Computed values

According to r2SCAN, neutral V_Rh in Pt7Rh2 (space group No. 162) (27-atom supercell) has a density of states within about 0.4 eV of the Fermi level of 1.449 states/eV per atom.

At the LDA level, neutral V_Rh in Rh2MgSi (space group No. 225) (32-atom supercell) shows a density of states within about 0.4 eV of the Fermi level of 0.320 states/eV per atom.